N12 predicts that RbPbBi in P6$_{3}$mc, #186 has an arithmetic mean of the Voigt and Reuss shear moduli of 8.44 GPa, a VRH Young's modulus of 21.48 GPa, an elastic modulus C$_{11}$ of 28.49 GPa, an elastic modulus C$_{12}$ of 12.26 GPa and an elastic modulus C$_{13}$ of 10.08 GPa.